Calculated properties

r2SCAN predicts that AuRa in Pm-3m, #221 has a ξ_clean (r²SCAN) of 722 nm, a clean-limit London penetration depth (r2SCAN) of 46 nm, a twice the first moment of the Eliashberg function α²F(ω) of 19 meV² and an ω_log (r2SCAN) of 5.1 meV.